Relaxed structures from a DFT study of an O vacancy near the interface of nitrided SiO2 on Si(001)

They can include metastable forms and reference structures, such as a clean host or a free molecule. Learned potentials proposed many of the starting structures, and made any amorphous part.

A periodic cell (H10N18O157Si338, charge +2), relaxed in HSE06:
523
Lattice="12.1738 12.1738 0 -12.1738 12.1738 0 0.1774 0.0424 29.7856" pbc="T T T"
O 0.735 5.754 0.161
O -7.295 9.836 0.192
O 4.88 9.831 0.19
O 0.737 17.924 0.166
Si -1.474 11.733 0.342
O -4.961 14.76 0.333
O 7.219 14.763 0.345
Si 10.705 11.733 0.352
Si -10.56 12.473 0.382
Si 1.619 12.467 0.379
Si 4.021 5.377 0.578
Si -1.412 7.879 0.611
Si -5.804 10.368 0.631
Si 6.371 10.36 0.631
Si -3.416 15.223 0.576
Si 8.766 15.221 0.583
Si 4.023 17.549 0.579
Si -1.405 20.054 0.629
O 1.285 3.4 0.667
Si -8.744 9.275 0.737
Si 3.429 9.275 0.735
Si -6.397 14.085 0.676
Si 5.785 14.087 0.692
O 1.289 15.57 0.665
Si -3.684 6.995 0.751
Si -3.676 19.164 0.759
Si 0.067 6.338 1.578
Si 0.072 18.507 1.584
Si -2.382 13.434 1.749
Si 1.41 2.204 1.774
Si -1.233 9.879 1.816
Si 9.795 13.433 1.757
Si 1.412 14.374 1.771
Si -1.227 22.056 1.827
Si -3.563 4.963 1.907
Si 3.752 7.287 1.894
Si -4.823 8.644 1.922
Si 7.351 8.639 1.924
Si -7.32 15.833 1.919
Si 4.855 15.835 1.925
Si -3.565 17.132 1.911
Si 3.756 19.461 1.895
Si -9.751 10.935 1.97
Si 2.422 10.931 1.972
Si -6.075 12.211 2.018
Si 6.105 12.204 2.021
Si -0.531 1.838 3.123
Si -1.616 5.44 3.107
Si 1.834 6.754 3.139
Si -0.532 14.009 3.117
Si -1.615 17.609 3.108
Si 1.839 18.927 3.142
Si -4.148 12.788 3.228
Si 8.03 12.783 3.232
Si -5.44 16.491 3.214
Si 6.739 16.493 3.214
Si -6.615 7.914 3.257
Si 5.555 7.912 3.257
Si -3.005 9.284 3.257
Si 9.169 9.283 3.258
Si 0.595 10.297 3.251
Si -7.937 11.639 3.311
Si 4.238 11.634 3.312
Si -9.093 15.14 3.268
Si 3.081 15.137 3.269
Si 0.602 22.475 3.257
Si 0.038 0.02 4.543
Si -1.118 3.647 4.535
Si 2.428 4.881 4.496
Si -2.319 7.326 4.456
Si 0.034 12.19 4.538
Si -4.798 14.643 4.544
Si 7.381 14.642 4.542
Si -1.118 15.816 4.535
Si 2.431 17.054 4.497
Si -2.317 19.497 4.454
Si -6.024 6.102 4.612
Si 1.247 8.503 4.597
Si -7.277 9.756 4.576
Si 4.894 9.751 4.58
Si -6.03 18.274 4.613
Si 1.253 20.679 4.599
Si -3.598 11.025 4.669
Si 8.578 11.021 4.673
Si -8.475 13.415 4.701
Si 3.7 13.411 4.701
Si -2.966 3.074 5.897
Si 0.663 4.273 5.923
Si 4.266 5.481 5.891
Si -4.146 6.718 5.878
Si -0.576 7.912 5.93
Si -9.085 9.132 5.937
Si 3.082 9.123 5.937
Si -5.453 10.374 5.945
Si 6.721 10.37 5.946
Si -2.968 15.246 5.896
Si 0.663 16.445 5.92
Si 4.272 17.658 5.888
Si -4.148 18.889 5.873
Si -0.573 20.087 5.926
Si -1.746 11.604 5.966
Si 10.431 11.605 5.968
Si -10.337 12.79 5.965
Si 1.835 12.783 5.96
Si -6.602 14.027 5.958
Si 5.578 14.025 5.952
Si 1.26 2.463 7.301
Si -3.571 4.901 7.266
Si 0.044 6.093 7.285
Si 3.685 7.29 7.286
Si -4.802 8.529 7.258
Si 7.372 8.524 7.257
Si -1.16 9.744 7.292
Si 2.468 10.946 7.292
Si -9.7 10.954 7.294
Si -6.037 12.189 7.312
Si 6.141 12.188 7.308
Si -2.373 13.433 7.287
Si 9.806 13.436 7.288
Si 1.26 14.634 7.293
Si -7.264 15.855 7.281
Si 4.923 15.856 7.272
Si -3.577 17.074 7.263
Si 0.047 18.268 7.279
Si 3.695 19.471 7.28
Si -1.154 21.919 7.29
Si -6.636 7.912 8.621
Si 5.535 7.901 8.617
Si -2.996 9.14 8.64
Si 4.301 11.568 8.637
Si -4.193 12.791 8.636
Si 7.984 12.795 8.634
Si 3.101 15.232 8.632
Si -5.426 16.474 8.619
Si 6.754 16.48 8.621
Si -1.768 17.679 8.642
Si 1.874 18.872 8.644
Si -2.992 21.313 8.633
Si -0.557 1.86 8.659
Si 3.091 3.061 8.654
Si -1.767 5.504 8.653
Si 1.865 6.69 8.66
Si 0.664 10.325 8.661
Si -7.875 11.578 8.651
Si -0.558 14.033 8.652
Si 0.67 22.504 8.658
Si -1.149 3.69 10.008
Si 2.495 4.882 10.039
Si -6.018 6.116 10.014
Si 6.141 6.105 10.015
Si -2.391 7.323 10.019
Si 1.251 8.498 10.035
Si -7.275 9.732 9.989
Si 4.901 9.723 9.979
Si -3.603 10.96 9.995
Si 8.579 10.962 9.986
Si 0.055 12.177 9.973
Si -8.489 13.404 10.002
Si 3.684 13.396 9.975
Si -4.813 14.63 9.956
Si 7.367 14.633 9.958
Si -1.147 15.868 9.994
Si 2.523 17.062 10.004
Si -2.39 19.497 10.011
Si 1.265 20.679 10.026
Si 0.062 24.353 9.978
Si -2.987 3.084 11.322
Si -5.448 10.344 11.331
Si 6.735 10.336 11.315
Si -1.757 11.558 11.326
Si 10.421 11.557 11.323
Si 1.872 12.768 11.344
Si -6.642 14.029 11.309
Si 5.523 14.023 11.284
Si -2.986 15.252 11.306
Si 0.699 16.44 11.341
Si 0.669 4.256 11.396
Si 4.322 5.523 11.406
Si -4.204 6.712 11.399
Si -0.582 7.913 11.406
Si 3.082 9.115 11.377
Si -10.306 12.764 11.367
Si 4.335 17.71 11.391
Si -4.208 18.874 11.38
Si -0.57 20.089 11.384
Si 3.084 21.291 11.389
Si -6.096 12.181 12.638
Si 6.073 12.173 12.609
Si -2.343 13.422 12.607
Si 9.834 13.418 12.611
Si 1.3 2.41 12.735
Si -3.591 4.861 12.746
Si -4.838 8.55 12.736
Si 7.343 8.539 12.718
Si -1.183 9.765 12.748
Si -9.753 10.928 12.747
Si 2.416 10.927 12.724
Si 1.316 14.606 12.684
Si 4.993 15.847 12.666
Si -7.182 15.85 12.701
Si -3.586 17.03 12.724
Si 0.081 18.246 12.703
Si -1.174 21.934 12.735
Si 0.021 6.067 12.757
Si 3.695 7.346 12.81
Si 3.724 19.523 12.813
Si 7.94 12.843 13.827
Si -4.22 12.844 13.852
Si -7.909 11.545 14.038
Si 4.258 11.556 14.008
Si -0.516 13.963 14.002
Si -8.987 15.204 14.024
Si 3.185 15.238 13.984
Si -1.704 17.524 14.042
Si -0.552 1.768 14.062
Si -1.775 5.396 14.144
Si 1.815 6.708 14.126
Si 9.174 9.132 14.065
Si -3.022 9.182 14.085
Si -5.387 16.449 14.133
Si 6.768 16.424 14.115
Si 1.844 18.887 14.115
Si -6.603 7.977 14.192
Si 5.555 7.99 14.161
Si 0.609 10.343 14.171
Si 0.602 22.5 14.183
Si 8.411 11.076 15.228
Si -3.652 11.131 15.294
Si 3.743 13.407 15.331
Si -2.285 19.376 15.292
Si 2.519 4.828 15.355
Si -2.41 7.29 15.369
Si -8.445 13.372 15.392
Si -4.773 14.539 15.369
Si 7.389 14.516 15.357
Si -1.11 15.709 15.443
Si 2.533 17.011 15.355
Si -1.137 3.526 15.502
Si 6.19 6.123 15.495
Si 4.906 9.867 15.527
Si 0.006 12.208 15.501
Si 6.168 18.227 15.497
Si 1.136 8.492 15.565
Si -7.211 9.876 15.552
Si 12.136 12.156 15.559
Si 1.207 20.672 15.564
Si 9.98 12.047 16.644
Si -6.433 13.446 16.619
Si 5.712 13.459 16.603
Si -2.785 14.573 16.637
Si 0.88 3.848 16.712
Si 4.184 5.826 16.68
Si -4.254 6.992 16.738
Si 3.139 8.847 16.74
Si -5.554 11.223 16.685
Si 6.506 11.215 16.687
Si -2.065 12.181 16.666
Si 1.858 13.101 16.676
Si 9.334 14.555 16.682
Si 0.882 16.032 16.678
Si 4.176 17.996 16.716
Si -4.118 19.16 16.655
O 7.826 8.687 16.804
Si -10.35 13.06 16.754
Si 3.187 21.06 16.799
Si -0.83 8.096 16.867
H -1.378 9.482 16.919
Si -0.741 20.165 16.86
H -1.336 21.534 16.866
O -4.94 8.499 17.031
O 3.706 19.529 17.022
O 3.71 7.354 17.077
O 1.39 14.568 17.247
O 1.373 2.382 17.281
O 0.75 4.87 17.976
O -9.917 12.126 18.031
O 2.364 12.167 17.951
H -6.608 13.998 17.989
H 5.547 13.998 17.981
O 0.723 17.03 17.954
Si 8.263 9.536 18.096
O -3.037 15.373 18.087
O 9.029 15.391 18.098
O 4.269 5.128 18.167
N 9.637 10.828 18.231
N -2.22 11.387 18.238
O 4.251 17.342 18.211
N -9.212 9.471 18.442
N 2.945 9.49 18.429
O 0.404 10.52 18.39
N -4.99 10.822 18.353
N 7.117 10.815 18.356
O 0.344 22.616 18.356
Si -5.151 9.121 18.53
Si -10.282 10.761 18.824
Si 1.919 10.885 18.796
Si -3.754 6.716 19.033
O -6.633 8.768 19.03
Si -3.702 18.919 18.976
Si -3.714 11.708 19.087
Si -0.982 7.505 19.219
O 8.451 8.402 19.237
Si -1.005 10.611 19.204
Si 8.293 11.73 19.218
Si -0.938 19.573 19.245
Si -1.037 22.592 19.189
O -4.011 13.312 19.274
O 8.255 13.321 19.305
O -4.064 8.298 19.429
Si 0.861 5.277 19.527
Si -3.741 14.905 19.469
Si 8.412 14.943 19.524
Si 0.866 17.342 19.53
O -4.985 5.832 19.567
Si -8.131 8.74 19.606
O -5.03 18.272 19.625
Si 3.885 5.534 19.674
N -2.198 6.246 19.678
O 0.467 6.856 19.663
Si 3.62 8.707 19.723
O -5.172 15.643 19.741
Si 3.823 17.761 19.723
N -2.202 18.348 19.653
O 0.466 18.911 19.726
O 3.953 7.194 19.842
O 6.925 15.472 19.902
O 3.707 19.362 19.937
N -1.213 9.047 20.037
O 2.384 5.098 20.062
O 11.103 11.739 20.139
O 2.369 17.113 20.059
N -1.138 21.114 20.092
O -0.25 4.427 20.329
O -0.273 16.477 20.282
O -10.301 10.984 20.426
O 2.008 11.1 20.391
O -0.83 11.721 20.39
Si -5.547 17.017 20.514
O 5.011 4.935 20.642
O -3.41 11.201 20.6
Si 6.559 16.918 20.567
Si -1.78 4.858 20.727
O 8.604 11.228 20.721
Si -1.781 16.946 20.702
O 4.964 17.109 20.671
N -2.746 3.355 20.797
N -2.769 15.47 20.796
O -8.174 9.631 20.961
O 3.944 9.569 21.007
Si -2.085 11.702 21.422
Si 10.041 11.709 21.374
Si -9.307 10.568 21.644
Si 2.871 10.663 21.684
Si -1.461 9.038 21.778
Si -1.404 21.183 21.818
O -4.796 17.198 21.93
O 9.906 13.124 22.03
O 7.334 17.161 21.964
O -2.316 13.095 22.098
O -2.76 8.211 22.242
O -1.649 17.512 22.23
O -1.677 5.376 22.273
O 10.578 10.548 22.32
O -8.755 11.937 22.294
O 3.529 11.977 22.296
Si -2.881 14.578 22.315
Si 9.35 14.606 22.308
O -2.757 20.433 22.258
O -1.703 10.515 22.416
O -0.142 8.503 22.559
O -0.149 20.632 22.659
O 2.098 9.791 22.762
O 2.146 21.859 22.771
O -4.356 14.385 22.993
O 7.89 14.405 23.014
O -6.377 12.676 23.058
O 5.874 12.707 23.086
O -1.758 3.034 23.336
O 5.465 5.542 23.445
Si -5.132 5.649 23.411
O -1.837 15.207 23.355
Si -5.11 17.834 23.389
O -4.731 7.209 23.547
Si -1.187 16.668 23.544
O 5.445 17.718 23.48
O -4.724 19.399 23.543
Si -1.175 4.518 23.562
O 0.43 4.489 23.633
Si 0.891 9.148 23.627
Si -7.909 12.48 23.553
Si 4.347 12.516 23.585
O 0.418 16.589 23.633
Si -3.435 8.173 23.729
Si -3.437 20.373 23.741
Si 0.952 21.276 23.664
O 2.912 5.271 23.993
Si -5.226 13.386 23.956
Si 7.015 13.429 23.993
O 2.89 17.426 24.018
O -8.358 13.929 24.156
O 3.87 13.952 24.174
O -3.795 9.646 24.318
O 8.372 9.682 24.306
O -4.297 12.23 24.543
O -4.378 16.955 24.529
O -4.387 4.777 24.552
Si 4.392 5.437 24.623
H -2.495 7.541 24.646
O 1.394 7.957 24.583
O 0.312 10.31 24.559
O 7.943 12.276 24.583
Si 4.365 17.622 24.647
O 1.431 20.089 24.637
O 0.381 22.461 24.583
Si 1.594 4.68 24.726
O -8.044 11.38 24.732
O 4.185 11.391 24.73
Si 1.572 16.814 24.732
H -2.499 19.749 24.666
O -1.816 5.039 24.94
O -1.814 17.241 24.91
O 10.295 11.427 25.077
O -1.928 11.467 25.1
Si -3.478 11 25.166
Si 8.735 11.012 25.176
O -6.017 14.122 25.201
O 6.201 14.165 25.221
Si -7.568 14.629 25.422
O -7.507 16.25 25.449
O 4.558 6.789 25.489
Si 4.642 14.656 25.453
O 4.666 16.273 25.491
O 4.513 18.978 25.508
O 1.895 3.337 25.557
O 1.901 15.475 25.562
Si -3.202 16.825 25.647
Si -3.214 4.637 25.668
Si -0.559 10.935 25.757
Si -0.511 23.089 25.76
O 1.141 5.704 25.865
O -6.828 9.399 25.906
O 5.359 9.396 25.901
O 1.086 17.822 25.872
Si 0.884 7.265 25.961
Si 0.891 19.392 25.996
Si -7.84 10.654 26.148
O -0.688 7.44 26.23
Si 4.371 10.666 26.154
O -3.11 15.335 26.265
O 9.047 15.317 26.276
O -0.678 19.607 26.259
Si -6.921 7.873 26.477
Si 5.262 7.869 26.473
O -11.837 12.056 26.509
O 0.314 12.056 26.506
O -9.21 9.993 26.722
O 2.988 10.033 26.719
O -3.842 10.785 26.722
O 8.371 10.788 26.727
O -5.449 7.363 26.818
O 6.731 7.381 26.846
O -3.487 17.838 26.846
O -3.49 5.646 26.872
O -0.948 9.872 26.897
N -8.404 14.241 26.899
N 3.794 14.241 26.914
O -0.917 22.046 26.913
Si 2.286 2.951 27.084
Si 2.3 15.113 27.092
O 1.664 7.852 27.227
O -2.976 8.185 27.248
O -7.358 11.762 27.241
O 4.856 11.772 27.245
Si -1.383 8.396 27.328
O 1.692 19.942 27.268
O -2.963 20.371 27.262
Si -1.368 20.575 27.346
Si -4.045 7.008 27.507
O -1.366 13.705 27.503
O 10.791 13.673 27.491
Si -4.03 19.189 27.511
Si 9.39 14.447 27.611
Si -2.777 14.463 27.601
O 1.143 2.031 27.713
O 4.265 7.953 27.745
Si 2.861 8.769 27.735
O 1.173 14.179 27.726
Si 0.062 0.857 27.776
Si 0.065 13.031 27.779
H -4.901 13.542 27.798
O 4.287 20.129 27.773
Si 2.862 20.911 27.751
N -3.937 13.242 27.857
N 8.231 13.231 27.885
H 7.266 13.532 27.863
O 2.329 4.245 28.078
Si -3.734 11.57 28.137
Si -7.975 13.039 28.051
Si 4.218 13.036 28.064
O 2.33 16.413 28.078
Si 8.448 11.56 28.151
O -0.858 8.09 28.808
O -0.849 20.271 28.828
O -2.641 3.315 28.859
O 9.869 11.339 28.918
O -2.306 11.354 28.898
O -2.653 15.503 28.854
O -9.235 12.624 28.982
O 2.958 12.605 28.987
O -6.833 13.659 29.015
O 5.355 13.657 29.029
O -4.238 6.801 29.08
O -4.865 10.877 29.06
O 7.308 10.855 29.053
O -4.213 18.959 29.082
H 5.098 5.625 29.2
O 2.577 9.203 29.247
H 5.103 17.793 29.202
O 2.572 21.367 29.256
N 0.212 0.128 29.36
N 0.214 12.295 29.358
Si 2.08 4.692 29.634
Si 2.083 16.863 29.634
